ZrV2Be2B2 in Cmmm by DFT-r2SCAN → density 5.12 g/cm^3, decomposition energy ΔEd (compound minus competing phases) 131 meV/atom, cohesive energy 5.49 eV atom⁻¹, DOS(EF) 0.53 per eV per atom
YPt2Al in Pnma by DFT-r2SCAN → density 11.55 g/cm^3, decomposition energy ΔEd (compound minus competing phases) 39 meV/atom, cohesive energy 6.01 eV atom⁻¹, DOS(EF) 0.50 per eV per atom
Sc2CoIn in P4/mmm by DFT-r2SCAN → density 5.73 g/cm^3, decomposition energy ΔEd (compound minus competing phases) -9 meV/atom, cohesive energy 4.26 eV atom⁻¹, DOS(EF) 0.44 per eV per atom
Au2GaAl in P2_1/m by DFT-r2SCAN → density 11.64 g/cm^3, decomposition energy ΔEd (compound minus competing phases) -2 meV/atom, cohesive energy 3.63 eV atom⁻¹, DOS(EF) 0.23 per eV per atom
NH4HPCl3 in P2_1 by r²SCAN+D4 → density 1.66 g/cm^3, decomposition energy ΔEd (compound minus competing phases) 36 meV/atom
MnNpF6 in R-3 by r²SCAN+U → density 4.86 g/cm^3
AgCoCl3 in P3m1 by r²SCAN+rVV10 → density 4.37 g/cm^3, decomposition energy ΔEd (compound minus competing phases) 140 meV/atom, cohesive energy 3.19 eV atom⁻¹
Rb2KTlF6 in Fm-3m by DFT-r2SCAN → density 4.39 g/cm^3, decomposition energy ΔEd (compound minus competing phases) 26 meV/atom, cohesive energy 3.61 eV atom⁻¹